Calculated properties

At the r2SCAN+D4 level, a neutral missing Ga atom in monoclinic La4GaSb (lanthanum gallium antimonide) (space group No. 15) (cell size N_atoms = 24) shows an electronic density of states near the Fermi level (within about 0.4 eV) of 1.080 states/eV per atom.
According to DFT-LDA, Zr substituting for Ti in TiWNiCu (space group P4mm) (25% Zr) (remark: doubtful) has a cell spin magnetic moment of 0.000 Bohr magnetons and a largest single-site spin moment (m_max) of 0.000 Bohr magnetons.
According to r2SCAN+rVV10, substitutional Ni on the Nb site in 1T-NbSe2 (1/9 substitution) has an electronic density of states near the Fermi level (within about 0.4 eV) of 0.503 states/eV per atom.
According to N12, monoclinic Ti3AlGa intermetallic (space group No. 8) (remark: doubtful: it includes the strain energy of another functional's geometry) has an energy of mixing ΔE_mix (reference states: Ti3Al2 and Ti3Ga2, both in space group R-3m) of 8.009 meV per atom.
According to r2SCAN meta-GGA, triclinic In4Ga3As7 (indium gallium arsenide) (space group No. 1) has an a-axis length of 4.182 angstrom, a lattice constant b of 9.340 angstrom and a lattice parameter c of 10.27 angstrom.
According to r2SCAN meta-GGA, the (100) surface plane of tetragonal CeCu2Si2 (cerium copper silicide) (space group No. 139) (8.1 Å thick film) has a ⟨d_NN⟩ of 2.479 angstrom, a film thickness (nucleus to nucleus) of 6.216 angstrom and a smallest interatomic separation of 2.311 angstrom.
At the DFT-LDA level, LiCeCu2P2 (space group P-3m1) shows an electronic density of states near the Fermi level (within about 0.2 eV) of 1.385 states/eV per atom, a spin polarization ratio near the Fermi energy of 77.53 % and a largest single-site spin moment (m_max) of 0.630 Bohr magnetons.
According to DFT (PBEsol), monoclinic Fe6Co2PdPtNi2 (space group No. 8) has an electronic density of states near the Fermi level (within about 0.4 eV) of 1.073 states/eV per atom, a spin polarization ratio near the Fermi energy of -29.19 %, a largest single-site spin moment (m_max) of 2.700 Bohr magnetons and an energy of mixing ΔE_mix (reference states: Fe3CoPtNi and Fe3CoPdNi, both in space group Amm2) of -2.269 meV per atom.
At the DFT-LDA level, a neutral Nb vacancy in Nb4NiGa (space group P4/mcc) (24-atom cell) shows an electronic density of states near the Fermi level (within about 0.4 eV) of 0.952 states/eV per atom.
At the SevenNet-l3i5 (machine-learned potential) level, hexagonal Ta4ZnGaC2 (tantalum zinc gallium carbide) (space group No. 187) (remark: without LO-TO splitting) shows a maximum zone-center phonon frequency (no LO-TO splitting) of 592 cm^-1.
According to BLYP, a neutral missing Si atom (site 1 of 12) in monoclinic SnSi6 (tin silicide) (space group No. 8) (42-atom supercell, Sn-rich conditions) (remark: doubtful: it includes the strain energy of another functional's geometry) has an energy of formation of 0.2 eV.
At the HSE06 hybrid DFT level, substitutional Se on the As site (site 2 of 3) in monoclinic In6NAs5 (space group No. 8) (1/15 substitution) shows a calculated E_gap (HOMO-LUMO) of 0.000 eV.